DFT results

Task: estimate the BEEF-vdW result for the Sc-Ag-In compound Sc3Ag2In (P4/mmm, no. 123) (remark: without LO-TO splitting).
Answer: highest Γ-point phonon frequency 196 1/cm

Task: estimate the r2SCAN result for La8Sb3As2S3 (C2/m, no. 12) (uniaxial strain ε = +1% along [001]).
Answer: electronic density of states near the Fermi level (within about 0.4 eV) 0.376 states/eV per atom, strain-induced change in total energy 0.773 meV/atom and uniaxial stress (+ tensile, − compressive) 0.816 GPa

Task: estimate the SevenNet-0 (machine-learned potential) result for the Pt-Al-In compound PtAlIn (P4/nmm, no. 129) (uniaxial strain ε = +1.5% along [100]).
Answer: strain-induced change in total energy 1.012 meV/atom and uniaxial stress (+ tensile, − compressive) 1.112 GPa

Q: What does rev-vdW-DF2 give for VPtS2Te2 (P2/m) (on the lattice of NbPtS2Te2)?
A: The mean nearest-neighbour distance is 2.504 Å and the mean bond length between the V site and its 4 nearest neighbours is 2.380 Å.

Q: What does HSE06+D3(BJ) give for C3H6N8 (P-1, no. 2) (remark: doubtful)?
A: The hole effective mass (harmonic mean over directions) is 2.588 m0.

Task: estimate the PBEsol result for hafnium telluride (Hf5Te4) (I4/m, no. 87) (biaxially strained by -0.5% in the (001) plane).
Answer: volume 23.3 A^3/atom

Task: estimate the r2SCAN result for the Fe-Co-Pt-Ni compound Fe3CoPt2Ni2 (Pmmm, no. 47).
Answer: net magnetic moment μ 1.62 μB/atom

Q: What does r2SCAN give for B2 NiTi?
A: The electronic density of states near the Fermi level (within about 0.2 eV) is 1.260 states/eV per atom and the average Fermi velocity is 3.616 10⁵ m/s.